DFT results

AlB2GaN4 in Amm2, -0.8% biaxial strain in the (001) plane by HSE06 hybrid DFT → calculated energy band gap 4.3 eV
Ga2Ir2MgY in P-3m1 by DFT-LDA → density of states within about 0.2 eV of the Fermi energy 0.306 states/eV per atom
Mg2Se4Sn in I-42m by HSE06 hybrid DFT (remark: without LO-TO splitting) → maximum zone-center phonon frequency (no LO-TO splitting) 275 cm-1
ordered Mg0.5Hg0.5S in P-4m2 by r2SCAN meta-GGA → unit cell dimension a 4.122 angstrom, unit cell dimension c 5.709 angstrom, volumetric mass density 4.947 g cm⁻³, average nearest-neighbour interatomic distance 2.479 angstrom, distance from sulfur to the closest atom in its first coordination shell 2.449 angstrom, d_max from S to its first coordination shell 2.568 angstrom
epsilon-dititanium nitride in P42/mnm by r2SCAN meta-GGA → density of states within about 0.4 eV of the Fermi energy 0.467 states/eV per atom, highest zone-center phonon frequency of the computed cell 642.9 cm-1
Mg4O6SnZn in C2/m by CAM-B3LYP → calculated min. direct gap 5.245 eV
TaCr in Pm-3m by DFT (PBEsol) (remark: without LO-TO splitting) → maximum zone-center phonon frequency (no LO-TO splitting) 260 cm-1
Sr3AsIBr2 in P4/mmm by DFT-LDA → softest optical mode frequency at q = 0 (negative if unstable) -32.70 cm-1
MnPt4Ta2V in Cmmm by PBEsol+DMFT → calculated energy band gap 0.0 eV
GeIn2N4Zn in Pm by HSE06 hybrid DFT → calculated energy band gap 1.0 eV
CdZn3W4Se16 in P2 by mBEEF (remark: doubtful: it includes the strain energy of another functional's geometry) → E_form -0.1 eV/atom
HfNi2Si2 in I4/mmm by r2SCAN meta-GGA → bulk modulus B 191 GPa
CdSSe4Zn4 in I-4m2 by r2SCAN meta-GGA → static dielectric constant 10
CaCl6Li2Mg in R3 by r²SCAN+D3(BJ) → average electronic part of the relative permittivity 2.785, long-wavelength refractive index n_∞ averaged over polarisation directions 1.669, n_e − n_o 0.000
indium orthoarsenate in I41/a by DFT (PBEsol) → static dielectric constant 17
Al2As2In3P3 in Imm2 by MACE-MPA-0 (machine-learned potential) → mean atomic volume 25 A^3/atom